First-principles data

F6NaP (Fm-3m, #225), under biaxial strain of +3% in the (001) plane by DFT (PBEsol) → mean in-plane stress (negative in compression) 1.366 GPa
GaN, under biaxial strain of -1.6% in the (11-20) plane by DFT (PBEsol) (remark: doubtful) → mean in-plane stress (negative in compression) -6.511 GPa
GaInN3Sc (P3m1, #156), under biaxial strain of +0.75% in the (0001) plane by DFT (PBEsol) (remark: doubtful) → mean in-plane stress (negative in compression) 3.531 GPa
zinc-blende ZnS (F-43m), -1.5% biaxial strain in the (001) plane by DFT (PBEsol) (remark: doubtful) → mean in-plane stress (negative in compression) -1.665 GPa
TeZn, under biaxial strain of -0.5% in the (001) plane by DFT (PBEsol) (remark: doubtful) → mean in-plane stress (negative in compression) -0.477 GPa
ThCr2Si2-type BaCu2S2, under biaxial strain of +3% in the (001) plane by DFT (PBEsol) (remark: doubtful) → mean in-plane stress (negative in compression) 3.286 GPa